compound; case; theory; remark; result
Hf(NEtMe)4 adsorbed on α-cristobalite SiO2(101) with 4.9 Si-CH3 per nm²; intact molecule, surface coverage 0.61 nm^-2; r2SCAN+rVV10; not checked against measurements; adsorption energy, defined as E(adsorbate/surface) − E(surface) − E(free adsorbate) -0.66 eV
H2 adsorbed on Mo(321) precovered with 5.4 SiCl per nm²; 1.11 nm² cell; RPBE//rev-vdW-DF2; "the same calculation in rev-vdW-DF2 missed its lab check on clean surfaces; an adsorbed state may be short-lived; it may split as it lands; the layer is metastable"; "energy of adsorption (negative = exothermic) -0.11 eV; E_ads − E_ads(clean surface), positive if weaker 0.16 eV"
ZrCl4 adsorbed at the fluorinated (0001) face of α-Al2O3, 15.3 bridging F per square nanometre; intact molecule, surface coverage 0.73 nm^-2; ωB97M-V//r2SCAN+rVV10; not checked against measurements; adsorption energy, defined as E(adsorbate/surface) − E(surface) − E(free adsorbate) -0.39 eV
SO2 on an a-HfO2 surface with an OH density of 6.7 nm⁻²; intact molecule, surface coverage 0.84 nm^-2; RPBE-D3//r2SCAN+rVV10; "not checked against measurements; distant slab atoms move, so it may depend on the cell's size; one small patch, and a learned potential made the glass"; adsorption energy, defined as E(adsorbate/surface) − E(surface) − E(free adsorbate) -0.54 eV
SiMe3F adsorbed on Si(100)-(2×1), with one Cl on each dimer atom; intact molecule, surface coverage 0.85 nm^-2; rev-vdW-DF2//r2SCAN+rVV10; not checked against measurements; adsorption energy, defined as E(adsorbate/surface) − E(surface) − E(free adsorbate) -0.24 eV
CH2CHCCH adsorbed on the NiSi (010) facet terminated by nickel and silicon (b axis shortest, c axis longest); -; r2SCAN+rVV10//rev-vdW-DF2; the same calculation in rev-vdW-DF2 missed its lab check; "energy of adsorption (negative = exothermic) -3.92 eV; formation energy w.r.t. CH4(g) + H2(g) 3.71 eV"
H2S adsorbed on 4H-SiC(0001), with one OH on each top Si atom; coverage 1.02 per nm², intact; rev-vdW-DF2//r2SCAN+rVV10; "not checked against measurements; an idealized termination"; adsorption energy, defined as E(adsorbate/surface) − E(surface) − E(free adsorbate) -0.20 eV
CpH adsorbed on Si-terminated Mo3Si(110); -; RPBE//rev-vdW-DF2; the same calculation in rev-vdW-DF2 missed its lab check; "energy of adsorption (negative = exothermic) -0.08 eV; formation energy w.r.t. CH4(g) + H2(g) 6.42 eV"
ZrCl4 on an initially clean (110) surface of RuAl; intact molecule, surface coverage 1.00 nm^-2; rev-vdW-DF2; the same calculation in r2SCAN+rVV10 missed its lab check; adsorption energy, defined as E(adsorbate/surface) − E(surface) − E(free adsorbate) -2.59 eV
PhEt adsorbed on Ru(10-15); PhEt: ethylbenzene; optB88-vdW//rev-vdW-DF2; the same calculation in rev-vdW-DF2 missed its lab check; "energy of adsorption (negative = exothermic) -2.55 eV; formation energy w.r.t. CH4(g) + H2(g) 4.87 eV"
SiMe3(OMe) adsorbed on TiN(111), with a full layer of O in the places of the next N, and H on one O in three; intact molecule, surface coverage 1.08 nm^-2; RPA@PBEsol//r2SCAN+rVV10; "not checked against measurements; an idealized termination"; adsorption energy, defined as E(adsorbate/surface) − E(surface) − E(free adsorbate) -0.76 eV
CH3CN adsorbed on Ir(111); -; rev-vdW-DF2; this method missed its lab check; "energy of adsorption (negative = exothermic) -1.35 eV; energy of formation from CH4(g), NH3(g) and H2(g) 2.05 eV"
AlH3(N(CH3)3) adsorbed on Al/Ni-terminated NiAl(110) precovered with 1.8 (Cp) per nm²; simulation cell of 1.64 nm² in the surface plane; RPBE//rev-vdW-DF2; the same calculation in rev-vdW-DF2 missed its lab check on clean surfaces; energy of adsorption (negative = exothermic) -0.79 eV
iPrOH adsorbed on bare AlN(10-10); intact molecule, surface coverage 1.08 nm^-2; rev-vdW-DF2//r2SCAN+rVV10; "not checked against measurements; at best metastable, as a reacted form is lower in r2SCAN+rVV10"; adsorption energy, defined as E(adsorbate/surface) − E(surface) − E(free adsorbate) -1.63 eV
SiMe3(NHSiMe3) adsorbed on amorphous Si3N4 with 4.3 NH2 and 4.3 NH per nm²; intact molecule, surface coverage 0.86 nm^-2; RPBE-D3//r2SCAN+rVV10; "not checked against measurements; one small patch, and a learned potential made the glass; the surface is metastable, as it has a lower form"; adsorption energy, defined as E(adsorbate/surface) − E(surface) − E(free adsorbate) -0.88 eV
NH2 adsorbed on GaN(0001), with NH2 on three in four of the top Ga atoms and NH3 on the rest; intact molecule, surface coverage 0.95 nm^-2; HSE06-D3//r2SCAN+rVV10; "not checked against measurements; the slab has an unscreened polarization field"; adsorption energy, defined as E(adsorbate/surface) − E(surface) − E(free adsorbate) -0.21 eV